Calculated properties

Ni3Ag3Sn2 (P4mm, tetragonal) (-1.2% biaxial strain in the (001) plane) was studied in DFT-PBEsol (remark: doubtful), where its strain energy per atom equals 0.589 meV per atom.
Within mBEEF, Ca2Zr3O8 (C2/m, monoclinic) (remark: doubtful: it includes the strain energy of another functional's geometry) is found to have a formation enthalpy of -3.63 eV/atom.
Within LAK, CuGaC4N4 (P-43m) is found to have an atomic volume of 20.2 Å^3/atom.
SrAg2S2 (I41/amd) (+1.5% uniaxial strain along [100]) was studied in LAK, where its theoretical E_gap equals 2.73 eV.
Rh2ZnPdBi8 (Cmmm) was studied in DFT-r2SCAN, where its atomic volume equals 26.1 Å^3/atom.
Al5Sb3Te3 (Pmm2, orthorhombic) (+1% biaxial strain in the (001) plane) was studied in DFT-HSE06, where its largest Te–ligand distance in the first coordination shell equals 2.701 Å and its (001) out-of-plane strain equals -0.880 %.
NaLi2AgI4 (Aem2, orthorhombic) was studied in DFT-HSE06, where its mass per unit volume equals 3.721 g cm⁻³, its avg. NN distance rNN equals 2.821 Å, its a-axis lattice constant equals 9.417 Å, its b equals 9.461 Å and its c equals 13.07 Å.
Within DFT-PBEsol, Pb3SSeTe (P3m1, trigonal) is found to have a CBM effective mass of 0.12 mₑ.
RuPdSi (P4/nmm, tetragonal) was studied in SevenNet-0 (machine-learned potential) (remark: doubtful: it relaxed to a cell whose proportions differ from the given one's by over 8%), where its lowest q = 0 optical phonon frequency ν_opt (minus sign if imaginary) equals 40.92 cm⁻¹.
Within RPA@r²SCAN, Pt2CuAl (P2/m) is found to have a formation enthalpy of -0.52 eV/atom.
Mg3Y2Co2 (Cmmm, orthorhombic) was studied in DFT-PBEsol, where its formation enthalpy equals -0.13 eV/atom.
Within MACE-MPA-0 (machine-learned potential), Sn2Si5C (I-4, tetragonal) (+3.6% biaxial strain in the (001) plane) is found to have an atomic volume of 20.9 Å^3/atom.
Within DFT-r2SCAN, Ti3Ir3Ge2Si (P-62m, hexagonal) is found to have a mass per unit volume of 11.05 g cm⁻³, an avg. NN distance rNN of 2.538 Å, an a-axis lattice constant of 6.407 Å, a c of 3.777 Å and an average nearest-neighbor distance at the 11-coordinate Ti site of 2.837 Å.
Cd5S4Se (R3m, rhombohedral) (+1% biaxial strain in the (0001) plane) was studied in Stillinger-Weber (force field), where its strain energy per atom equals 2.132 meV per atom and its avg. in-plane stress (+ = tension) equals 1.310 GPa.
AlGaN2 (P3m1, trigonal) (-1.2% uniaxial strain along [0001]) was studied in SCAN, where its atomic volume equals 11.0 Å^3/atom.
Within MACE-MPA-0 (machine-learned potential), Al3PtCu4 (P2/m, monoclinic) (remark: doubtful: it relaxed to a cell whose proportions differ from the given one's by over 8%) is found to have an atomic volume of 13.5 Å^3/atom.
VNi2Ge (P21/m, monoclinic) was studied in SevenNet-l3i5 (machine-learned potential), where its lowest q = 0 optical phonon frequency ν_opt (minus sign if imaginary) equals 58.86 cm⁻¹.
CoAu5 (P4/mmm, tetragonal) (+0.75% biaxial strain in the (001) plane) was studied in r²SCAN+rVV10, where its atomic volume equals 16.5 Å^3/atom.
Ba2SrIn2As4 (C2/m, monoclinic) (+2.4% biaxial strain in the (001) plane, other dimensions held) was studied in DFT-r2SCAN, where its theoretical E_gap equals 0.33 eV.
PuIr3B2 (P6/mmm, hexagonal) (+2.4% biaxial strain in the (0001) plane) was studied in r²SCAN+SOC, where its net spin moment equals 0.85 μ_B/atom.
FeWO4 (P-1) was studied in optPBE-vdW, where its net spin moment equals 0.67 μ_B/atom.
Within DFT-r2SCAN, CdSnGePAs (P1, triclinic) is found to have an a-axis lattice constant of 3.903 Å, a b of 5.086 Å, a c of 6.590 Å, a mass per unit volume of 5.635 g cm⁻³ and an avg. NN distance rNN of 2.507 Å.
IrIn2BiO8 (Cmmm, orthorhombic) (-0.8% biaxial strain in the (001) plane) was studied in SevenNet-l3i5 (machine-learned potential), where its strain energy per atom equals 1.310 meV per atom and its avg. in-plane stress (+ = tension) equals -2.008 GPa.
CaInSeS (R3m, rhombohedral) was studied in MS2 (remark: doubtful: it includes the strain energy of another functional's geometry), where its formation enthalpy equals -1.17 eV/atom.